Crystal, Symmetry, System, Theory, Remark, Result, experiment
ordered Ge0.5Si0.5O2, "P21/c, No. 14", -, PBE, -, theoretical smallest direct gap 2.404 eV, -
Li2TaNbO6, R3, +3.6% uniaxial strain along [0001], LDA, -, "hole mass (harmonic mean over directions) 1.978 m_e; energy relative to the unstrained cell 8.980 meV/atom; uniaxial stress, positive in tension 7.891 GPa", -
2H-SiC, "P63mc, No. 186", hexagonal wurtzite as starting point, GFN1-xTB (tight binding), -, theoretical band gap 2.7 eV, band gap = 3.2 eV (2H)
Zn2HfGeO6, "R3, No. 146", -, PBE, -, elastic Debye temperature 527.7 K, -
YScBN3, "Imm2, No. 44", -, PBEsol, doubtful, mean electronic relative permittivity 10.11; long-wavelength refractive index (mean over directions) 3.180, -
half-Heusler ErNiSb, "F-43m, No. 216", -, LDA, -, density of states within about 0.2 eV of the Fermi level 3.393 states/eV per atom; mean Fermi velocity 0.513 10⁵ m/s; spin polarisation near the Fermi level -92.06 %; largest spin moment on one atom 2.563 μB, -
ordered Hg0.4Zn0.6S0.8Se0.2, "Imm2, No. 44", under +1.5% shear between [100] and [010], mBJ, -, mean electron effective mass 0.21 electron masses, -
CdSe, Fm-3m, -, PBE, without LO-TO splitting, highest zone-center phonon frequency 82 cm⁻¹, CdSe (P63mc): zone-centre TO phonon = 5.13 THz